Computed values

According to DFT-LDA, VZn2CdGa3 (C2/m) has an enthalpy of formation of -0.07 eV/atom.
At the PET-OMat-S (machine-learned potential) level, Pd12Al3Cd (Im-3m) shows an enthalpy of formation of -0.52 eV/atom.
At the DFT-LDA level, HfZrTiNi (I4/mmm, no. 139) (remark: doubtful: it includes the strain energy of another functional's geometry) shows an enthalpy of formation of -0.19 eV/atom.
According to MS-B86bl, HfTi2Te6 (P-31c, no. 163) (remark: doubtful: it includes the strain energy of another functional's geometry) has an enthalpy of formation of -0.75 eV/atom.
According to OFR2, Zr2Ti2C3N (R-3m, no. 166) (remark: doubtful: it includes the strain energy of another functional's geometry) has an enthalpy of formation of -1.23 eV/atom.
At the r2SCAN meta-GGA level, NbCrP (P-62m) (remark: doubtful: it includes the strain energy of another functional's geometry) shows an enthalpy of formation of -0.69 eV/atom.
At the DFT (PBEsol) level, PdAu8Zn6 (R-3, no. 148) shows an enthalpy of formation of -0.15 eV/atom.
At the PET-OMAD-S (machine-learned potential) level, Cu4Zn2Ge2S4TeSe3 (P1) shows an enthalpy of formation of -0.38 eV/atom.
According to SCAN, Ba4AlInSn2As2 (Pm, no. 6) (remark: doubtful: it includes the strain energy of another functional's geometry) has an enthalpy of formation of -0.89 eV/atom.
According to DFT-LDA, NbPd (P4/mmm, no. 123) (remark: doubtful: it includes the strain energy of another functional's geometry) has an enthalpy of formation of -0.33 eV/atom.
At the DFT (PBEsol) level, Cd4HgS3Te2 (Cm, no. 8) shows an enthalpy of formation of -0.45 eV/atom.
At the r²SCAN+D4 level, Al5NP4 (I-4, no. 82) (remark: doubtful: it includes the strain energy of another functional's geometry) shows an enthalpy of formation of -0.84 eV/atom.
When SnS2 (P-3m1) is measured, the formation enthalpy is -167.4 kJ/mol, or -0.5783 eV/atom (298 K). According to MACE-MPA-0 (machine-learned potential), SnS2 (Fd-3m) has an enthalpy of formation of -0.39 eV/atom.
At the r²SCAN+D3(BJ)-ATM level, TiNbCAs (P-3m1, no. 164) shows an enthalpy of formation of -0.96 eV/atom.
According to MS-PBEl, PtPdV6Si4 (Pm, no. 6) (remark: doubtful: it includes the strain energy of another functional's geometry) has an enthalpy of formation of -0.44 eV/atom.
At the r2SCAN meta-GGA level, Sc2Rh6B (Fm-3m, no. 225) shows an enthalpy of formation of -0.82 eV/atom.
According to r2SCAN meta-GGA, Cs2KRbCa4Bi4 (I4mm, no. 107) has an enthalpy of formation of -0.90 eV/atom.
According to DFT (PBEsol), VNiPtSi3 (I2_12_12_1, no. 24) has an enthalpy of formation of -0.41 eV/atom.
At the r2SCAN meta-GGA level, FeCo3Pt2Ni6 (Immm, no. 71) shows an enthalpy of formation of -0.09 eV/atom.
At the MACE-MPA-0 (machine-learned potential) level, WMo2CrC4 (Imm2) shows an enthalpy of formation of -0.04 eV/atom.
At the PET-OMAD-S (machine-learned potential) level, Cu2SnS2Se (Cmc2_1, no. 36) shows an enthalpy of formation of -0.33 eV/atom.
According to DFT (PBEsol), YZrN2 (R-3m) has an enthalpy of formation of -1.93 eV/atom.
According to vdW-DF2, Nb2Co3Cu (Ama2, no. 40) (remark: doubtful: it includes the strain energy of another functional's geometry) has an enthalpy of formation of -0.02 eV/atom.
According to DFT (PBEsol), Mg3S2Te (Cm, no. 8) has an enthalpy of formation of -1.17 eV/atom.